We ran harmonic transition-state theory on r2SCAN+rVV10//rev-vdW-DF2 on the reaction Ir(CH2CHCHCH2)(Cp)* → Ir(CH2CHCHCH2)* + (Cp)* on Ir(111) precovered with 7.4 O per nm² (1.61 nm² cell) (remark: the same calculation in rev-vdW-DF2 missed its lab check on clean surfaces' barriers; any barrier to entering the layer is left out; DFT didn't follow the whole path; may be too fast, as any rise to the separated fragments isn't counted) and found that its log10 of the reactive sticking coefficient at 300 °C, neglecting site blocking by the layer is -4.0.